hcp Hf [P63/mmc], (10-10) surface, 21.9 Å film by DFT-PBEsol → electron work function 4.0 eV; vs observed: Hf (hcp, P63/mmc): work function = 3.9 eV (photoemission)
AsNb (110) [I41md], 6.1 Å thick by DFT-PBE → electron work function 3.8 eV
MoP (11-20) [P-6m2], 4.8 Å thick by RPBE → electron work function 4.6 eV
AsNi, slab model of the (11-20) surface, slab thickness of about 7 Å by DFT-r2SCAN → electron work function 5.1 eV
AlCoCu, slab model of the (100) surface, roughly 7 Å in thickness, outermost Al sites occupied by Sn by DFT-PBEsol → electron work function 4.5 eV
ScSn3 (0001) [P63/mmc], 5.6 Å thick by DFT-PBEsol (remark: doubtful) → electron work function 4.1 eV
orthorhombic NiGe [Pnma], (001) surface, 5.8 Å film by DFT (LDA) → electron work function 4.5 eV
rock-salt MnO (001) [Fm-3m], 10.8 Å thick by optB88-vdW (remark: not the ground state) → electron work function 3.0 eV
Ga2La, slab model of the (10-11) surface, roughly 9 Å in thickness, outermost Ga sites occupied by Li by DFT-PBE → electron work function 2.8 eV
S4SnV, two-dimensional crystal by DFT-PBE → electron work function 5.9 eV
CNTi2V2 (100) [C2/m], 6.8 Å thick by DFT-PBEsol → electron work function 3.6 eV
CoSiTi (100) [Pnma], 12.2 Å thick by DFT-PBE → electron work function 4.8 eV
MoSiC2 [P3m1], (11-20) surface, 4.6 Å film by r2SCAN+rVV10 → electron work function 4.7 eV
Zn, slab model of the (10-10) surface, slab thickness of about 12 Å by DFT (LDA) → electron work function 4.6 eV
CNb (110) [F-43m], 5.1 Å thick by DFT-PBE → electron work function 3.9 eV; vs observed: CNb (Fm-3m): work function = 3.8 eV
Ni2S2Tl, slab model of the (101) surface, roughly 7 Å in thickness, outermost S sites occupied by Te by HSE03 (remark: doubtful: this k-mesh is coarse for a metal) → electron work function 4.6 eV
C40 NbSi2 (0001), 4.4 Å thick by DFT (LDA) → electron work function 4.5 eV; vs observed: NbSi2 (P6222): work function = 4.18 eV (298 K)
Ni (311), 5.2 Å thick by DFT (LDA) → electron work function 5.0 eV; vs observed: Ni (Fm-3m): work function = 5.01 eV (outgassed surface, photoelectric threshold)
CuO (101) [P42/mmc], 5.1 Å thick by DFT-PBE → electron work function 5.6 eV; vs observed: CuO (C2/c): work function = 5.34 eV (photoemission)
IrO2 (001) [P42/mnm], 4.7 Å thick by DFT-PBE → electron work function 4.7 eV
NZr (10-10) [P63/mmc], 5.5 Å thick by DFT (LDA) → electron work function 3.7 eV; vs observed: NZr (Fm-3m): work function = 3.9 eV
CaC2-type C2Lu (100) [I4/mmm], 8.8 Å thick by DFT-PBEsol → electron work function 3.5 eV
NbO (110) [Pm-3m], 9.9 Å thick by DFT-r2SCAN → electron work function 3.1 eV
InP [P4/nmm], two-dimensional crystal, 2-layer by PBE+D3(BJ) → electron work function 5.6 eV; vs observed: InP (zincblende, F-43m): work function = 4.65 eV
C3Hf2Sc (10-10) [P-3m1], 5.7 Å thick by DFT-PBEsol → electron work function 3.9 eV
Te-I (10-11), 5.3 Å thick by revPBE → electron work function 4.4 eV; vs observed: Te (hexagonal, P3121): work function = 4.95 eV
Nb3B2 [P4/mbm], (100) surface, 9.3 Å film by DFT-PBE → electron work function 3.9 eV; vs observed: Nb3B2 (P4/mbm): work function = 3.37 eV (298 K)
MoSTe3W, two-dimensional crystal by optB88-vdW (remark: doubtful) → electron work function 5.2 eV
HfWCN [P3m1], (11-20) surface, 8.9 Å film by DFT-PBEsol → electron work function 4.2 eV
N2NbTa (100) [Amm2], 4.4 Å thick by PW91 → electron work function 4.2 eV
GeSn (10-10) [P-3m1], H-capped slab of thickness 11.3 Å by DFT-PBE → electron work function 4.4 eV
Al3Cu (010) [C2/m], 6.9 Å thick by DFT-PBEsol → electron work function 4.2 eV